DFT results

Crystal & Symmetry & Theory & Computed E$_g$ [eV] \\
\hline
Sr$_2$MnPd$_3$As$_4$ & P$\bar{4}$m2 & HSE & 0.00 \\
Ca4AgInN2 & Amm2 & HSE & 0.00 \\